Calculations on the recoil ejection of SiF from the surface of Si(111) with one chemisorbed fluorine atom on every atop site (kick along the outward normal to the group SiF as a whole, which has 3 Si-Si bonds to the surface and whose Si lies 1.61 Å below the highest atom, 1.15 nm² cell at 0 K) with DFT (r2SCAN) (remark: Bader's method divides the host's own bonds unreliably) yield a Bader charge of the kicked Si (before the kick) of 0.78 e and a mean Bader charge of the Si bonded to it (before the kick) of 0.06 e.